triclinic Gd12Mg3Al10Si6O48 (space group P1)
functional: HSE06
calculated band gap: 4.9 eV

monoclinic Ag3Mg2AsO6 (space group C2/m)
functional: r2SCANh
enthalpy of formation: -1.6 eV per atom

Fe3CrV4O16 (space group C2)
functional: r2SCAN+U
remark: the magnetic order is undecided
maximum local magnetic moment: 3.94 μ_B
saturation magnetic polarisation J_s: 0.00 T
energy change from FM to the most stable non-FM ordering: -14 meV per magnetic atom

orthorhombic Tb3Ni4P4 (space group Immm)
functional: r2SCAN
bulk modulus B: 144 GPa